Calculated properties

Formula; Case; Functional; Remark; Result
clean InN(0001) with a 2×2 In-adatom reconstruction; neutral Ge atom on In's site, cell cross-section 1.30 nm² parallel to the surface; r2SCAN+rVV10; the polar slab has an unscreened field; "Bader charge of the Ge atom (in an adatom's place) -0.23 e; Bader charge of the Ge atom (in the top atomic layer (a site that bears an adatom)) 1.25 e; Bader charge of the Ge atom (in the top atomic layer (a threefold site)) 1.83 e; Bader charge of the Ge atom (in the third atomic layer) 2.02 e; Bader charge of the Ge atom (in the fifth atomic layer) 2.02 e"
α-bismuth(III) telluride; Ge_Bi; r2SCAN+rVV10; -; Bader charge of the Ge atom (defect charge -1) 0.42 e